First-principles data

According to hybrid DFT (HSE06), a nitrogen-on-oxygen antisite neighboring an oxygen-on-nitrogen antisite in sinoite (Si2N2O) (charge +1, spin 1/2, about C1 symmetry, nucleus: N with 3 Si at 1.71 to 1.73 Å, 2.76 Å from the atom with the most spin) has a ¹⁴N principal hyperfine coupling constant (smallest in magnitude) of -0.42 MHz, a ¹⁴N principal hyperfine coupling constant (middle by magnitude) of -0.54 MHz, a largest-magnitude principal value of the ¹⁴N hyperfine tensor of 5.48 MHz and a core polarisation term of the ¹⁴N isotropic HFCC of -1.82 MHz.
At the r2SCAN ΔSCF on r2SCAN+rVV10 geometries level, a Si atom (bonded to 3 H and N, and to 2 Cu of the surface) of intact adsorbed SiH3(NMe2) on clean Cu(111) surface (1.14 nm⁻² coverage) (remark: its lab check passed, but had no case like this) shows a Si 2p3/2 binding energy (referenced to the Fermi level, calibrated to one measured line) of 100.59 eV.